1. monoclinic Np$_{2}$CsF$_{8}$ (#12): r2SCAN meta-GGA shortest Np–F distance 2.33 Å, shortest Cs–F distance 3.00 Å
2. monoclinic Mo$_{4}$W$_{4}$V$_{3}$ (#12): r2SCAN meta-GGA average Bader volume per V atom 10.8 Å³, average Bader volume per W atom 17.4 Å³, average Bader volume per Mo atom 16.0 Å³
3. C7H3KN2O6 (C2/c): r2SCAN+rVV10 E$_{hull}$ 507 meV per atom, E$_{coh}$ 5.09 eV/atom, mass per unit volume 1.92 g cm⁻³
4. orthorhombic SnPd$_{5}$Sc$_{6}$ (#65): r2SCAN meta-GGA reflectance at 450 nm 27 %, reflectance at 550 nm 35 %, reflectance at 633 nm 49 %, reflectance at 650 nm 52 %
5. rhombohedral AlPd$_{2}$Ba (#166): r2SCAN meta-GGA Im ε$_{inter}$ at ħω = 3 eV 7.3, Im ε$_{inter}$ at ħω = 5 eV 3.6
6. orthorhombic SnYGe (#63): r2SCAN meta-GGA reflectance at 450 nm 47 %, reflectance at 550 nm 50 %, reflectance at 633 nm 55 %, reflectance at 650 nm 55 %
7. Pd4AuZn5 (P4/mmm): r2SCAN meta-GGA cell volume per atom 14.3 Å³/atom
8. CaPb2SnCl8 (P2/m): r2SCAN+rVV10 average QTAIM charge of Ca 1.61 e, average QTAIM charge of Pb 1.36 e, average QTAIM charge of Sn 1.38 e, average QTAIM charge of Cl -0.71 e
9. rhombohedral PtY$_{3}$Na$_{3}$O$_{8}$ (#166): r2SCAN meta-GGA average QTAIM charge of Na 0.87 e, average QTAIM charge of Y 2.18 e, average QTAIM charge of Pt 1.44 e, average QTAIM charge of O -1.32 e
10. CsSmSe2 (R-3m): r2SCAN+rVV10 shifted to the HSE06 gap RI (long-wavelength limit) 2.29, ε$_{∞}$ 5.22, n(589 nm) 2.44, long-wavelength birefringence 0.084, birefringence value (Δn) at λ = 589 nm 0.120, Abbe number (ν$_{d}$) 10
11. SrLaAgS3 (C2/m): r2SCAN+rVV10 m$_{e}$* along c 0.37 m_0, m$_{e}$*[010] 0.40 m_0, effective electron mass along a* 1.1 m_0
12. trigonal ZrSc$_{2}$Ag$_{2}$S$_{6}$ (#162): r2SCAN meta-GGA Ag 4d orbital occupancy per atom 9.8, occupied Ag 4d band centre relative to the VBM -3.17 eV, Sc 3d orbital occupancy per atom 1.7, Zr 4d orbital occupancy per atom 2.6, S 3p orbital occupancy per atom 4.8, occupied S 3p band centre relative to the VBM -2.74 eV